Calculations on the (001) surface of GeSiO4 in C2 (12.7 Å film) with GGA-PBE yield an ionization energy of 8.14 eV.

With PET-MAD-S 1.6 (machine-learned potential), we obtain for the Ta_Ti defect in ordered Hf₀.₅Ti₀.₅Si₂ in P2/c, monoclinic (1 out of 4) a substitution energy of -0.01 eV.

Calculations on the (11-20) surface of In2GaAl2P5 in R3m (8.0 Å film) with GGA-PBE yield a calculated smallest direct gap of 1.639 eV.

With GGA-PBEsol, we obtain for the (100) surface of Y2O2Te in I4/mmm (7.8 Å film) an electron affinity of 2.04 eV.

With PBE+D3(BJ), we obtain for a freestanding sheet of α-AgF₂ (number of layers: 1) a work function of 7.16 eV.

With BLYP, we obtain for SnHgCa₂ in I4/mmm, tetragonal a volume of 29.7 Å³ per atom.

With DFT-LDA, we obtain for the TiGeSi (010) surface in Fdd2, orthorhombic (8.6 Å thick film) a surface energy of 2.07 J/m².

Calculations on the V_Mo⁰ defect in AlMoB MAB phase in Cmcm, orthorhombic (30 atoms/cell) with r²SCAN yield a mean outward shift of the defect site's first shell of neighbours of -0.042 Å and a largest shift of a host atom of 0.185 Å.

With rev-vdW-DF2, we obtain for a freestanding sheet of In₂MgSe₄ in R3̄m, rhombohedral (2L) a mean distance to the nearest neighbour of 2.596 Å, a height between the outermost atoms of 23.51 Å and a mean spacing of the layers of 13.29 Å.

With PET-OMAD-S (machine-learned potential), we obtain for HfWO4 in Pmn21 a volume of 11.8 Å³ per atom.

Calculations on a slab model of the (001) surface of PdCo₂ (thickness ≈ 12 Å, indexed as {110} in the underlying cubic cell, Fe substituted for the outermost Co) with GGA-PBEsol yield a work function of 3.96 eV.

With DFT-LDA, we obtain for the V_Cu⁰ defect in spinel Cr₂CuSe₄ (28 atoms/cell) a mean outward shift of the defect site's first shell of neighbours of -0.108 Å and a largest shift of a host atom of 0.120 Å.